Compound	Method	Segregation energy per defect [eV]	Boundary energy [J/m²]	Excess volume [Å]	Specific resistance [fΩ m²]
Σ3(112) grain boundary in W with H at interstitial sites 1 and 3	r²SCAN	-0.48	-0.4	0.352	1.087